Calculated properties

At the HSE06 ΔSCF on r2SCAN+rVV10 geometries level, a surface Hf atom (bonded to 6 O, and to F of the adsorbate; 1.8 Å below the adsorbate-free surface's top heavy atom) beside intact adsorbed XeF2 on hydroxylated m-HfO₂(-111) with terminal and bridging OH coverages of 2.3 and 2.3 nm⁻² (surface concentration Γ = 0.76 nm⁻²) (remark: its lab check passed, but had no case like this; its calibration, in a metal, may not carry over; at best metastable, as a reacted form is lower; less sure for a transition metal in a compound) shows a Hf 4f7/2 BE (vs. E_vac of the adsorbate-free surface, one-point calibration to experiment) of 21.55 eV.
According to r²SCAN, an O atom (bonded to 2 In and 1 Ga; 2.41 Å from the defect) at interstitial H (charge -1; as a hydroxyl; nearest metals In at 2.6 Å, In at 2.7 Å, In at 2.8 Å, In at 2.9 Å and In at 3.1 Å) in amorphous indium-gallium oxide (3:1 In:Ga) (remark: such values missed their lab check; a learned potential made the glass; it may ionize in a larger cell; metals trap two of the electrons, and in HSE06 such forms are almost never as stable as charge +1) has a nuclear quadrupole coupling constant C_Q of ¹⁷O of 5.13 MHz and a quadrupolar asymmetry parameter ηQ of 0.53.
According to CCSD(T)//PBE0-D3(BJ), the gas-phase reaction W(OMe)6 + H2O → W(OH)(OMe)5 + MeOH (remark: not checked against measurements) has an enthalpy of reaction at 298 K of 18.9 kJ/mol.
At the r2SCAN-D4/SMD//B3LYP-D4 with no outer waters level, the aqueous conversion of [Zn(C3H6NO2)(H2O)4]⁺ (octahedral, singlet, ligand bound by 1 amine N and 1 carboxyl O) to [Zn(C3H6NO2)(H2O)5]⁺ (octahedral, singlet, ligand bound by 1 amine N) (balanced by liquid water; ligand, in any protonation state: β-alaninate) (remark: not checked against measurements) shows a ΔG° at 25 °C of 25.9 kJ/mol.
At the r²SCAN level, osmium on the silver sublattice at the γus configuration for (111) slip by 1/6[11-2] in Ag (space group Fm-3m) (remark: not checked against measurements) shows a segregation energy at the site closest to the fault plane (negative = bound) of 0.092 eV, a segregation energy at the lowest-energy site near the fault (negative = bound) of 0.001 eV and a Δγ per 1% of sites (dilute random solution estimate) of 4.3 mJ/m².
At the RPBE-D3//r2SCAN+rVV10 level, CF3 adsorbed on α-cristobalite SiO2(101) with 2.4 OSiMe3 and 2.4 OH per nm² (coverage 0.61 per nm², reacted: split into C2H3F2 (with CH3 from the surface, unbound) and F (on Si), 1 C-F bond opened) (remark: not checked against measurements; one of several forms of this termination; other products may be lower) shows a reaction energy for chemisorption from the gas, with reaction at the surface (negative = exothermic) of -2.07 eV.
At the r2SCAN+rVV10 level, the reaction [C4H9S]* + Ru(tmm)(CO)3 → [C4H9S]Ru(tmm)(CO)2* + CO (Ru(tmm)(CO)3 = tricarbonyl(trimethylenemethane)ruthenium) at a full inhibitor layer of butanethiol (bound by BuSH → C4H9S* + H*; 5.1 per nm²), less one molecule per cell, on bare C54-TiSi2(001) (1.57 nm² cell) (remark: an unconfirmed saddle; the slab has a lower form) shows a Bader atomic charge of the S atom taking part in the reaction, at the transition state of -0.52 e, a Bader atomic charge of the Ru atom taking part in the reaction, at the transition state of 0.85 e and a Bader atomic charge of the C atom taking part in the reaction, at the transition state of 1.13 e.
At the r²SCAN level, an O atom (bonded to 2 In, 1 Ga and 1 Zn at 2.04 to 2.19 Å) in a-InGaZnO₄ (cooling rate 3 K/ps) (pristine, quenched model 5) (remark: such values missed their lab check; a learned potential made the glass; the sign means little, as η is near 1) shows a nuclear quadrupole coupling constant C_Q of ¹⁷O of -2.66 MHz and a quadrupolar asymmetry parameter ηQ of 0.98.
At the rev-vdW-DF2 level, solid Al2(C7H17N2O)2(Me)4 (C7H17N2O has SMILES CN(C)CC([O-])CN(C)C) (molecular crystal, space group P-1, 1 formula unit per primitive cell, hypothetical packing copied from the In analogue, an ordered model of a disordered crystal) shows a mean r(Al–O) of 1.911 Å, a mean r(Al–C) of 1.990 Å, a shortest non-bonded C...H distance between molecules of 2.71 Å, a closest approach of hydrogen atoms in different molecules of 2.23 Å, a shortest non-bonded N...H distance between molecules of 2.75 Å and a shortest non-bonded Al...C distance between molecules of 4.27 Å.
According to RPBE//rev-vdW-DF2, the splitting of surface-bound SiN into adsorbed nitrogen and silicon atoms on Al-terminated CuAl₂(001) in the θ phase (remark: not checked against measurements) has a ΔE of reaction with adsorbates at infinite separation of -1.04 eV.
At the RPBE level, the Mo adatom on Si-terminated A15 Mo3Si(210) (ideal cut, lowest-energy termination) (remark: not checked against measurements; this ideal face wouldn't be stable in equilibrium) shows an effective formation energy, measured from the perfectly stoichiometric bulk crystal at 300 °C of 0.44 eV.
At the rev-vdW-DF2 level, AlEt3 adsorbed on bare W(110) (undissociated, 0.88 molecules/nm²) (remark: the same calculation in r2SCAN+rVV10 missed its lab check; counts from the monomer, though the vapour can be largely dimers; at best metastable, as a reacted form is lower in r2SCAN+rVV10) shows an adsorbate binding energy Eb (more negative = stronger binding) of -2.30 eV.
At the r2SCAN with HSE06 band edges level, Bi on As's site in CuAu-ordered GaAlAs2 (space group P-4m2) (an ordered alloy, with the pure elements as reservoirs) (remark: not checked against measurements) shows a midgap formation energy of 1.52 eV and a most stable charge state with the Fermi level at midgap of 0.00 e.
At the r2SCAN+rVV10 level, a single Cu adatom on Ta(100) (remark: this method missed its lab check on metal adatoms) shows an adsorption energy relative to the free atom (negative = bound) of -4.004 eV.
According to r2SCAN+rVV10, pseudomorphic Nb on Zr(0001) (3 monolayers) (remark: the slab's magnetism may be an artefact) has a Φ of 4.22 eV, a minimum first-layer–substrate Zr distance of 2.86 Å, a surface-layer spin moment per atom, magnitude, from Hirshfeld analysis of 0.76 Bohr magnetons and a top-layer d-band center, εd − EF of 0.86 eV.
According to r2SCAN+rVV10, 2,2,6,6-tetramethyl-3,5-heptanedione (enol) adsorbed on TiN(111), with a full layer of O in the places of the next N (coverage 0.68 per nm², intact) (remark: an idealized termination; a bond of the surface opens) has a Q_Bader(adsorbate), net of 0.17 e and a change in surface work function due to the adsorbate of -2.04 eV.
According to HSE06 on r2SCAN geometries, a Ga atom (bonded to 4 O; 2.46 Å from the defect) at an O vacancy holding two H (charge +2; as one H on metal and a hydroxyl; the missing O was bonded to 1 Ga and 3 Zn; nearest metals Ga at 1.7 Å, Zn at 2.0 Å, Zn at 2.1 Å, Zn at 2.4 Å and Ga at 3.3 Å) in amorphous InGaZnO_x (In/Ga/Zn molar ratio 1/3/6) (remark: such values missed their lab check; a learned potential made the glass; includes a lasting rearrangement of the glass) has a nuclear quadrupole coupling constant C_Q of ⁷¹Ga of 19.9 MHz.
According to rev-vdW-DF2//r2SCAN+rVV10, the reaction C5H13O3Si* + H* → C5H14O3Si at a full inhibitor layer of trimethoxy(propyl)silane (bound by Si(nPr)(OMe)3 + H* → SiC5H13O2* + CH4O; 1.6 per nm²) on a-Ta₂O₅ with an OH site density of 4.7 sites/nm² (1.27 nm² of surface per supercell) (remark: r2SCAN+rVV10 missed its lab check on layers' densities and losses; a higher saddle may lie on the way; one patch of a glass that a learned potential made; other bonds change too; the slab has a lower form) has an activation energy (E_act) of 1.40 eV.
According to harmonic transition-state theory on r2SCAN+rVV10//rev-vdW-DF2, the reaction Mo((CH3)3CNH)(NH2)* + H* → Mo(NH2)* + (CH3)3CNH2* on Mo/N-terminated β-Mo2N(001) (remark: the same calculation in rev-vdW-DF2 missed its lab check on barriers; the program warned about an electronic state; only an estimate, as no saddle converged) has a log10 of the forward rate constant in site⁻¹ s⁻¹ at 200 °C and unit coverages of -7.3, a log10 of the forward rate constant in site⁻¹ s⁻¹ at 300 °C and unit coverages of -3.7 and a log10 of the forward rate constant in site⁻¹ s⁻¹ at 400 °C and unit coverages of -1.2.
At the PBE0-D3(BJ)//ωB97X-D3(BJ) level, gaseous Mo(EtCp)(CO)2(NO) (name: dicarbonyl(ethylcyclopentadienyl)(nitrosyl)molybdenum) (remark: not checked against measurements; the double hybrid and the other functionals disagree) shows a vertical IP of 7.71 eV and an adiabatic ionization energy of 7.46 eV.
At the r2SCAN+rVV10//rev-vdW-DF2 level, the reaction CH3CHCH2* → CH3CHCH* + H* on Si-terminated tetragonal WSi2(112) (remark: not checked against measurements) shows a ΔE of reaction with adsorbates at infinite separation of 0.03 eV.
At the PBE0-D3(BJ)//ωB97X-D3(BJ) level, the gas-phase EI fragmentation pathway BHF₂ + e⁻ → BF₂ + H⁺ + 2e⁻ (remark: not checked against measurements) shows an Eth (thermochemical, 0 K) of 18.07 eV.
At the transition-state theory on rev-vdW-DF2//r2SCAN+rVV10 level, the reaction PH3(g) → PH2* + H* (dissociative adsorption) at the two atoms of one dimer (bare Si and bare Si) on otherwise H-saturated Si(001)(2×1) (slab model with a 2.36 nm² lateral cell) (remark: r2SCAN+rVV10 missed its lab check on barriers) shows a log10 of the reaction rate per free site in s⁻¹ from the gas at 1 Torr and 600 °C of 4.4, a log10 of the reaction rate per free site in s⁻¹ from the gas at 1 Torr and 800 °C of 4.1, a log10 of the reaction rate per free site in s⁻¹ from the gas at 1 Torr and 1000 °C of 3.9, a log k (base 10, s⁻¹) referenced to the adsorbed state, T = 400 °C of 8.7, a log k (base 10, s⁻¹) referenced to the adsorbed state, T = 600 °C of 9.6 and a log k (base 10, s⁻¹) referenced to the adsorbed state, T = 800 °C of 10.2.
According to rev-vdW-DF2, COOH adspecies on the Si termination of NbSi₂(10-12) (remark: this method missed its lab check) has a ΔEf (vs. H₂O(g), CH₄(g), H₂(g)) of 1.22 eV.
According to r2SCAN + a Boltzmann size-effect model, AlB2-type TaB₂ (single-crystalline, (10-10) top surface, I ∥ [-12-10], specularity parameter p = 0 at all surfaces) (remark: not checked against measurements; its bulk resistivity comes from a calculation that missed its lab check) has a resistivity of a 5 nm wide square wire at 295 K of 22.9 micro-ohm cm, a resistivity of a 10 nm wide square wire at 295 K of 17.2 micro-ohm cm and a resistivity of a 20 nm wide square wire at 295 K of 14.4 micro-ohm cm.
According to transition-state theory on RPBE with PBEsol's prefactor, a single Ru adatom on Rh(111) under 3% of biaxial tension (remark: not checked against measurements; functionals disagree on its spin) has a per-path rate constant for hopping in the lowest-barrier direction at 25 °C of 6e+06 s⁻¹, a per-path rate constant for hopping in the lowest-barrier direction at 100 °C of 9.2e+07 s⁻¹, a per-path rate constant for hopping in the lowest-barrier direction at 250 °C of 2e+09 s⁻¹ and a per-path rate constant for hopping in the lowest-barrier direction at 400 °C of 1.1e+10 s⁻¹.
At the ωB97M-V/SMD//B3LYP-D4 level, the second transition state in the aqueous cleavage of the Si-O bond of Si(NHSiH3)(OSiH3)(OH)-OSiH3 (a cluster model of silicon oxynitride) by F⁻ (3 further explicit waters, etchant at 1 mol/L, associative path; at this point: Si-O breaks) shows a Si(central)–O(leaving) Wiberg index of 0.17, an IAO partial charge of the central Si of 1.89 e and an IAO partial charge of the leaving oxygen atom of -1.03 e.
According to rev-vdW-DF2, N adatom on clean Ni(111) (at an adsorbate coverage of 1.20 per square nanometre) (remark: the same calculation in r2SCAN+rVV10 missed its lab check) has an adsorbate binding energy Eb (more negative = stronger binding) of -5.42 eV and a binding energy relative to ½ N₂ (negative = more stable than ½ N₂) of -0.27 eV.
According to r2SCAN+rVV10 with HSE06 band edges, the point defect C_Se in ordered GeSe₀.₇₅S₀.₂₅ (space group P-1) (ordered compound, not a random alloy, Wyckoff site 2i, 3 × Ge at d_avg = 2.57 Å) (remark: a further charge may be stable) has a maximum stable charge state of 0.00 e and a lowest charge state that is stable of -2 e.
At the r²SCAN level, a metal with a share of the trapped electrons at interstitial H (charge -1; with two electrons trapped on metals) in amorphous InGaZnO_x (In/Ga/Zn molar ratio 5/1/6) (remark: such values missed their lab check, which had only other elements; a learned potential made the glass; most sites may ionize in a larger cell; some sites aren't minima in HSE06; most sites include a lasting rearrangement of the glass; most sites are probably less stable than at charge +1) shows an absolute value of C_Q(¹¹⁵In), averaged over 17 In-occupied sites of 305 MHz, a min abs(C_Q) for ¹¹⁵In over 17 sites where that atom is In of 165 MHz, a ¹¹⁵In quadrupole coupling e²qQ/h (C_Q), largest magnitude among 17 sites occupied by In of 400 MHz, a SD (1σ) of abs(C_Q) for ¹¹⁵In over 17 In sites of 59 MHz, an average absolute ¹¹⁵In quadrupole coupling constant C_Q for the 9 sites where In is bonded to 3 O of 322 MHz and an average absolute ¹¹⁵In quadrupole coupling constant C_Q for the 8 sites where In is bonded to 4 O of 286 MHz.
At the LAK on r2SCAN geometries level, an O atom (bonded to 1 In, 1 Ga and 2 Zn at 1.89 to 2.34 Å) in amorphous InGaZnO_x (In/Ga/Zn molar ratio 3/1/2) (pristine, quenched model 7) (remark: such values missed their lab check; a learned potential made the glass; the sign means little, as η is near 1) shows a nuclear quadrupole coupling constant C_Q of ¹⁷O of 2.03 MHz.
According to r²SCAN, the point defect Al_Si in ZrSi₂ (space group Cmcm) (Si site, Wyckoff 4c, nearest neighbor Si, dNN = 2.39 Å) (remark: not checked against measurements) has an E_f − E_f,min for Al sites, Zr-rich limit bounded by zero native defect formation energy of 0.28 eV, an E_f − E_f,min for Al sites, Si-rich limit bounded by zero native defect formation energy of 0.50 eV and a formation energy relative to the most stable Al site, at the midpoint of the chemical potential range of 0.28 eV.